According to r2SCAN, Ta$_8$V$_8$Fe$_5$Co$_3$ in P422, tetragonal has a DOS near E$_F$ (about ±0.4 eV) of 1.140 states/eV per atom and a mixing energy relative to TaVCo and TaVFe in the P4/nbm structure of -1.071 meV per atom.
According to OFR2, an O$_{\mathrm{i}}^{×}$ center in HfMo$_2$N$_3$ in P6$_3$22, hexagonal (simulation box of 36 atoms) has a DOS near E$_F$ (about ±0.4 eV) of 0.338 states/eV per atom.
According to WC, V$_4$Ga$_3$Si$_5$ in P1, triclinic has a DOS near E$_F$ (about ±0.4 eV) of 0.516 states/eV per atom.
According to GFN1-xTB (tight binding), a Co$_{\mathrm{Nb}}$ center in NbS in P3m1, trigonal (substitution level 1/18) (remark: doubtful: it relaxed to a cell whose proportions differ from the given one's by over 8%) has a DOS near E$_F$ (about ±0.4 eV) of 1.571 states/eV per atom.